Compound, Method, Remark, Result
single Ni atom on freestanding monolayer 1H-WSe2 with an O_Se substitutional defect in the upper face, r²SCAN+rVV10, not checked against measurements, "top-to-bottom penetration barrier (E_b) from the as-landed adsorbed state 1.96 eV; E_b(bottom→top) through the sheet, referenced to the landing site 2.32 eV"
isolated Ag atom on free-standing monolayer 1H-MoS2 with one ring bounded by three vacant S columns, HSE06+rVV10 on r²SCAN+rVV10 geometries, not checked against measurements; assumes that the spin changes freely, out-of-plane migration barrier through the layer from the landing site 1.96 eV
single Au atom on freestanding monolayer 1H-MoTe2 with an O_Te substitutional defect in the upper face, HSE06+rVV10 on r²SCAN+rVV10 geometries, not checked against measurements, "top-to-bottom penetration barrier (E_b) from the as-landed adsorbed state 1.29 eV; E_b(bottom→top) through the sheet, referenced to the landing site 1.36 eV"
one Au atom on free-standing graphene with a four-atom hole (one C and its three neighbours) whose 6 rim atoms each carry one H, RPBE on r²SCAN+rVV10 geometries, "not checked against measurements; the highest hop lies on one face, not in the crossing", out-of-plane migration barrier through the layer from the landing site 1.45 eV